Ag2Mg3Y3 (space group P-62m) | DFT (r2SCAN) | NN Y–Ag separation: 3.04 angstrom | NN Mg–Ag separation: 3.10 angstrom
Zn3NiNb2 (space group P6_3/mmc) | DFT (r2SCAN) | NN Ni–Zn separation: 2.46 angstrom | NN Nb–Zn separation: 2.87 angstrom
In5Au2Zr4 (space group P2/m) | DFT (r2SCAN) | dNN(Au–Au): 2.79 angstrom | NN Au–In separation: 2.84 angstrom | NN Zr–Au separation: 2.94 angstrom | dNN(In–In): 2.95 angstrom
Ga2AgPdSr (space group I-4m2) | DFT (r2SCAN) | NN Ag–Ga separation: 2.58 angstrom | NN Pd–Ga separation: 2.58 angstrom | NN Sr–Pd separation: 3.39 angstrom
Sc4Ru3Pt (space group R-3m) | DFT (r2SCAN) | NN Sc–Ru separation: 2.72 angstrom | NN Sc–Pt separation: 2.80 angstrom
BaLaAs2Se6 (space group P21/c) | r2SCAN+rVV10 | NN As–Se separation: 2.39 angstrom | dNN(Se–Se): 2.47 angstrom | NN La–Se separation: 3.01 angstrom | NN Ba–Se separation: 3.24 angstrom
Sc4Rh7Sb6 (space group Im-3m) | DFT (r2SCAN) | NN Rh–Sb separation: 2.66 angstrom | NN Sc–Rh separation: 3.02 angstrom
Pd4La3Ge2 (space group C2/m) | DFT (r2SCAN) | NN Pd–Ge separation: 2.46 angstrom | NN La–Pd separation: 3.17 angstrom
Nb2Mn3Fe (space group P63/mmc) | DFT (r2SCAN) | dNN(Mn–Mn): 2.41 angstrom | NN Mn–Fe separation: 2.46 angstrom | NN Nb–Mn separation: 2.86 angstrom
Y3ScZn2 (space group P4/mmm) | DFT (r2SCAN) | NN Y–Zn separation: 3.08 angstrom | NN Y–Sc separation: 3.46 angstrom
BeFr2Te2 (space group Ibam) | r2SCAN+rVV10 | NN Be–Te separation: 2.53 angstrom | NN Fr–Te separation: 3.77 angstrom
NaNiS2O8 (space group C2/m) | r2SCAN+U | NN S–O separation: 1.45 angstrom | NN Ni–O separation: 1.97 angstrom | NN Na–O separation: 2.38 angstrom
Fe3Ca2O8 (space group P-1) | r2SCAN+U | NN Fe–O separation: 1.85 angstrom | NN Ca–O separation: 2.29 angstrom
Cu2Ir2La3Si4 (space group Immm) | DFT (r2SCAN) | NN Cu–Si separation: 2.38 angstrom | NN Ir–Si separation: 2.44 angstrom | NN La–Si separation: 3.17 angstrom | NN La–Cu separation: 3.18 angstrom
FeRhIr (space group I4mm) | DFT (r2SCAN) | NN Fe–Ir separation: 2.59 angstrom | NN Fe–Rh separation: 2.61 angstrom
V2SnBaO8 (space group P-3) | DFT (r2SCAN) | NN V–O separation: 1.65 angstrom | NN Sn–O separation: 2.04 angstrom | NN Ba–O separation: 2.90 angstrom
AlV (space group P2_1/m) | DFT (r2SCAN) | NN V–Al separation: 2.56 angstrom
C13H14N2O4S2 (space group P21) | r2SCAN+rVV10 | NN H–N separation: 1.02 angstrom | NN C–H separation: 1.08 angstrom | dNN(C–C): 1.39 angstrom | NN O–S separation: 1.44 angstrom
GaZn2Y6 (space group Immm) | DFT (r2SCAN) | dNN(Zn–Zn): 2.48 angstrom | NN Y–Zn separation: 2.86 angstrom | NN Y–Ga separation: 3.08 angstrom
Ba2As3O6Br (space group P2_1/m) | DFT (r2SCAN) | NN As–O separation: 1.70 angstrom | NN Ba–O separation: 2.60 angstrom | NN Ba–Br separation: 3.41 angstrom
Pu(SeO3)2 (plutonium(IV) selenite) (space group P2_1/c) | DFT (r2SCAN) | NN Se–O separation: 1.68 angstrom | NN Pu–O separation: 2.23 angstrom
HgSiPH (space group P3m1) | r2SCAN+rVV10 | NN Si–H separation: 1.49 angstrom | NN Si–P separation: 2.24 angstrom | NN Hg–H separation: 3.06 angstrom
In2Zn2F7 (space group C2/m) | DFT (r2SCAN) | NN Zn–F separation: 2.01 angstrom | NN In–F separation: 2.26 angstrom
NpPbLiBr6 (space group P-31c) | r2SCAN+rVV10 | NN Li–Br separation: 2.74 angstrom | NN Np–Br separation: 2.89 angstrom | NN Pb–Br separation: 3.02 angstrom
V2O3 (space group P-1) | r2SCAN+U | NN V–O separation: 1.93 angstrom
Na2AgNiF6 (space group P21/c) | r2SCAN+U | NN Ni–F separation: 1.96 angstrom | NN Ag–F separation: 2.09 angstrom | NN Na–F separation: 2.23 angstrom
PdIrV2 (space group P4/mmm) | DFT (r2SCAN) | NN V–Ir separation: 2.64 angstrom | dNN(Pd–Pd): 2.73 angstrom
Pt3Ni3Ti2 (space group Pmmm) | DFT (r2SCAN) | NN Ni–Pt separation: 2.60 angstrom | NN Ti–Ni separation: 2.60 angstrom
trigonal sodium lithium sulfate | DFT (r2SCAN) | NN S–O separation: 1.47 angstrom | NN Li–O separation: 1.90 angstrom | NN Na–O separation: 2.35 angstrom
Ti2TeS2 (space group P21/m) | DFT (r2SCAN) | NN Ti–S separation: 2.38 angstrom | NN Ti–Te separation: 2.86 angstrom
Pd6MgAs2 (space group C2/m) | DFT (r2SCAN) | NN Pd–As separation: 2.44 angstrom | NN Mg–Pd separation: 2.64 angstrom
Ga4AgBa2Ge3 (space group P-4m2) | DFT (r2SCAN) | NN Ga–Ge separation: 2.62 angstrom | NN Ag–Ga separation: 2.69 angstrom | NN Ba–Ga separation: 3.51 angstrom